Crystal	Space group	Case	Functional	Remark	Result
monoclinic Hf2O9Pb3Zr	Pm, No. 6	-	DFT-LDA	-	formation energy from the elements -2.91 eV atom⁻¹
monoclinic HfPtS4	P2/m, No. 10	-	PET-MAD-S 1.6+D3(BJ) (machine-learned potential)	without LO-TO splitting	top zone-centre optical mode 339 cm^-1
Hf2TiCN2	P3m1	-	PET-OMAD-S (machine-learned potential)	-	B0 243 GPa
monoclinic Pd3PtSi4	Pm, No. 6	-	GGA-PBE	-	density of states within about 0.2 eV of the Fermi energy 0.254 states/eV per atom
cubic Hf	Im-3m, No. 229	-	LDA (VWN)	doubtful: it includes the strain energy of another functional's geometry	ΔE vs. HCP 151.5 meV atom⁻¹
Ba2TiPbO6	Amm2	-4.5% uniaxial strain along [100], other dimensions held	HSE	-	theoretical E_gap 2.31 eV
trigonal AlInSb2	P3m1, No. 156	-	r2SCAN+D4	-	theoretical minimum direct band gap 0.905 eV
CuV2O6	P-1	-1.5% biaxial strain in the (010) plane	GGA-PBEsol	doubtful	mean in-plane stress (negative in compression) -1.608 GPa